{"formula": "Sr2RuPbO6 (strontium ruthenium lead oxide)", "sg": "I4/m, no. 87", "xc": "DFT (LDA)", "volume [Å³ per atom]": 13.2}
{"formula": "TiPtNi2Si4", "sg": "Pm", "case": "at 10 GPa", "xc": "DFT (r2SCAN)", "remark": "doubtful: the average over energy may be far from the value at the Fermi level itself, and can even change the other way", "density of states within about 0.2 eV of the Fermi level [states/eV per atom]": 0.503}